Simulation summary

DFT (r2SCAN) run on C_O with added H near the a-HfO2/a-InGaZn4O7 interface, 0.2 Å from interface 1 on the amorphous HfO2 side (remark: one site in one model; the passivant doesn't stay bonded at the defect; this method missed its lab check) finished: O–H bond length in charge state +7 = 0.973 Å, harmonic ν(O-H) at charge state +7 = 3658 cm⁻¹, anharmonic O-H stretch vibration wavenumber, q = +7 = 3481 cm⁻¹, harmonic O-D bond-stretching wavenumber, charge state q = +7 = 2663 cm⁻¹, anharmonic ν(O-D), q = +7 = 2568 cm⁻¹
DFT (r2SCAN) run on Hf on Ga's site with added H near the interface of amorphous Al2O3 on β-Ga2O3(-201), at a depth of 2.3 Å inside the β-Ga2O3, measured from interface 1 (remark: one site in one model; its depth differs with its charge; this method missed its lab check) finished: O–H bond length in charge state +2 = 0.976 Å, harmonic ν(O-H) at charge state +2 = 3565 cm⁻¹, anharmonic O-H stretch vibration wavenumber, q = +2 = 3363 cm⁻¹, harmonic O-D bond-stretching wavenumber, charge state q = +2 = 2596 cm⁻¹, anharmonic ν(O-D), q = +2 = 2488 cm⁻¹
DFT (r2SCAN) run on In-deficient site (V_In) with 2 H added, close to the a-HfO2/a-In2O3 interface, 0.8 Å from interface 1 on the amorphous In2O3 side (remark: one site in one model; this method missed its lab check) finished: O–H bond length in charge state +3 = 0.974 Å, harmonic ν(O-H) at charge state +3 = 3539 cm⁻¹, anharmonic O-H stretch vibration wavenumber, q = +3 = 3297 cm⁻¹, harmonic O-D bond-stretching wavenumber, charge state q = +3 = 2577 cm⁻¹, anharmonic ν(O-D), q = +3 = 2449 cm⁻¹
DFT (r2SCAN) run on V_N–H pair near the Al2O3/GaN(0001) heterointerface, 1.5 Å deep in GaN, interface 1, Ga-face (0001) GaN/Al2O3 (remark: one site in one model; the passivant doesn't stay bonded at the defect; its depth differs with its charge; this method missed its lab check) finished: O–H bond length in charge state +2 = 0.972 Å, harmonic ν(O-H) at charge state +2 = 3650 cm⁻¹, anharmonic O-H stretch vibration wavenumber, q = +2 = 3471 cm⁻¹, harmonic O-D bond-stretching wavenumber, charge state q = +2 = 2657 cm⁻¹, anharmonic ν(O-D), q = +2 = 2561 cm⁻¹
DFT (r2SCAN) run on C dangling bond (backed by three Si) with added OH near the interface of Al2O3 on 4H-SiC(0001), distance from interface 2 1.0 Å, within 4H-SiC, (000-1) C-face in contact with Al2O3 (remark: one site in one model; involves a charge that breaks a bond of the interface's own; its depth differs with its charge; this method missed its lab check) finished: O–H bond length in charge state -2 = 0.973 Å, harmonic ν(O-H) at charge state -2 = 3566 cm⁻¹, anharmonic O-H stretch vibration wavenumber, q = -2 = 3345 cm⁻¹, harmonic O-D bond-stretching wavenumber, charge state q = -2 = 2596 cm⁻¹, anharmonic ν(O-D), q = -2 = 2479 cm⁻¹